Calculated properties

C6H8Cl2O4Pb2 (space group P21/c) by r²SCAN+rVV10 → me* at 4° from c 0.57 m_0, CB effective mass me* at 4° from the a* direction 1.6 m_0, electron effective mass along [010] 13 m_0
SrTlIO6 (space group P-31c) by r2SCAN → effective mass of electrons in the (001) plane 0.40 m_0, electron effective mass along the c axis 0.60 m_0
AgAs15 (space group P-1) by r²SCAN+rVV10 → effective mass mn* for electrons 21° away from [1−10] 0.22 m_0, electron effective mass at 12° from the normal to the ab plane 0.78 m_0, effective mass mn* for electrons 6° away from [110] 2.2 m_0
LT-zirconium molybdate by r2SCAN → electron mass parallel to the a-axis 0.70 m_0, electron effective mass along the c axis 1.0 m_0, electron effective mass along [010] 1.6 m_0
C14H15BrO (space group P21) by r²SCAN+rVV10 → effective mass mn* for electrons 20° away from [10−1] 5.5 m_0, effective mass mn* for electrons 19° away from [101] 8.9 m_0
VRb2BrCl6 (space group C2) by r²SCAN+rVV10 → electron effective mass along [010] 8.4 m_0, electron effective mass at 3° from the a axis 16 m_0
Cd2PbK3F9 (space group P-3m1) by r2SCAN → effective mass of electrons in the (001) plane 0.53 m_0, electron effective mass along the c axis 0.55 m_0
AlAuTe2 (space group Ibam) by r²SCAN+rVV10 → electron effective mass along the c axis 0.20 m_0, electron mass parallel to the a-axis 0.24 m_0, electron effective mass along [010] 0.36 m_0
K6BrF5 (space group C2/m) by r2SCAN → effective mass mn* for electrons 11° away from [101] 0.53 m_0, conduction-band effective mass normal to that direction 0.52 m_0
K2PrErSe4 (space group P2/m) by r²SCAN+rVV10 → electron effective mass along [010] 0.43 m_0, CB effective mass me* at 9° from the a* direction 0.53 m_0, me* at 9° from c 0.81 m_0
N2H8SnF6 (space group P-3m1) by r²SCAN+rVV10 → effective mass of electrons in the (001) plane 0.63 m_0, electron effective mass along the c axis 0.64 m_0
K3NdP2O8 (space group P2_1/m) by r2SCAN → electron effective mass along [010] 0.63 m_0, electron effective mass at 18° from the normal to the ab plane 1.2 m_0, electron effective mass at 18° from the a axis 1.8 m_0
Ga3YBaO7 (space group Cmm2) by r2SCAN → electron effective mass along [010] 0.38 m_0, electron effective mass along the c axis 0.40 m_0, electron mass parallel to the a-axis 0.41 m_0
AcLi2BS4 (space group I-42m) by r2SCAN → effective mass of electrons in the (001) plane 0.52 m_0, electron effective mass along the c axis 0.36 m_0
AlCuAgF6 (space group P-31c) by r2SCAN → effective mass of electrons in the (001) plane 17 m_0
MnV2O10P2 (space group P2_1/c) by r²SCAN+U → electron effective mass along the c axis 4.1 m_0